Computed values

ordered MoTe0.75S1.25 [P1], point defect V(S)^{0} (site 5 of 5), 24 atoms per supercell, pure elements as reference by r²SCAN+D3(BJ) → energy of formation 3.4 eV
AlIn3P3As [Pm], point defect P(As)^{0}, 32 atoms per supercell, pure elements as reference by PBE+D3(BJ) (remark: doubtful: it includes the strain energy of another functional's geometry) → energy of formation 0.0 eV